Simulation summary

According to RPBE//rev-vdW-DF2, NiCp(NO) adsorbed on Si-terminated NiSi2(111) precovered with 15.6 Si per nm² (cell cross-section 1.15 nm^2) (remark: the same calculation in rev-vdW-DF2 missed its lab check on clean surfaces; the surface itself rearranges) has an Ead (negative = bound) of -0.05 eV and a change in adsorption energy relative to the clean surface (positive = weaker binding) of 0.14 eV. According to optB88-vdW//rev-vdW-DF2, CH3CH(CH3)OH adsorbed on Ir(111) already carrying 2.9 PF3 adsorbates per square nanometre (cell cross-section 1.03 nm^2) (remark: the same calculation in rev-vdW-DF2 missed its lab check on clean surfaces) has an Ead (negative = bound) of -1.08 eV and a change in adsorption energy relative to the clean surface (positive = weaker binding) of -0.16 eV. According to ωB97M-V//r2SCAN+rVV10, acetylacetone (enol) adsorbed on α-cristobalite SiO2(101) with 4.9 NH2 per nm² (undissociated, 0.61 molecules/nm²) (remark: not checked against measurements; the surface is metastable, as it has a lower form) has an energy of adsorption, negative when adsorption is favorable of -0.63 eV. According to rev-vdW-DF2//r2SCAN+rVV10, CH4 adsorbed on Ge(100)-(2×1) with one SH and one H per dimer, all SH on the same side of the row (undissociated, 0.78 molecules/nm²) (remark: not checked against measurements) has an energy of adsorption, negative when adsorption is favorable of -0.12 eV.